We ran r2SCAN+rVV10 on potassium stannate trihydrate (K<sub>2</sub>Sn(OH)<sub>6</sub>) (#155) and found that its formation energy is -1.45 eV per atom.
When BaIrP (#198) is calculated with GGA-PBE, the volume is 23.2 Å³ per atom.
We ran r²SCAN on Li<sub>3</sub>Tl<sub>5</sub>Ag<sub>2</sub>O<sub>10</sub> (#12) and found that its volume is 13.0 Å³ per atom.
When Fe<sub>7</sub>O<sub>9</sub>F<sub>3</sub> (#1) is calculated with r2SCAN+U, the density is 4.81 g/cm³ and the energy above competing phases is 39 meV/atom.
When AcTeBr (#62) (gap: HSE06, wavelength: 589, thickness: 500) is calculated with r2SCAN+D4 with independent particles and HSE06's gap, where absorption reaches 1 per μm, the photon energy at which absorption reaches 1 per μm is 2.56 eV.
When ScPt5Ge (P4/mmm) is calculated with r²SCAN, the bulk modulus is 210 GPa.
In experiments on BiFeO3 (R3c), the ordered moment is 3.8 μB (for Fe, approximate). In experiments on BiFeO3 (rhombohedral R3c), the saturation magnetisation is 0.0149 T (film, 298 K, weak ferromagnetism, maximum field 30 kOe, substrate contribution subtracted, magnetic hysteresis loop). When bismuth ferrite (BiFeO<sub>3</sub>) (#55) is calculated with PBE+U, the largest atomic moment is 3.64 μB, the magnetisation is 0.00 T and the lead of parallel spins over the best other order is -281 meV per magnetic atom.
When Nb(BF4)F4 (Imm2) is calculated with r²SCAN, the volume is 13.9 Å³ per atom.
We ran r2SCAN+U on Tl2ScMoF6 (Fm-3m) and found that its density is 6.07 g/cm³ and its energy above competing phases is 286 meV/atom.
When LiGdTi<sub>2</sub>O<sub>6</sub> (#11) is calculated with r2SCAN+U (remark: the magnetic order is undecided), the net magnetic moment is 0.00 μB per atom.
When CrMo2O6V (P1) is calculated with r2SCAN+U, the volume is 11.0 Å³ per atom.
We ran r²SCAN on CsFeO<sub>2</sub> (#19) and found that its calculated band gap is 2.85 eV.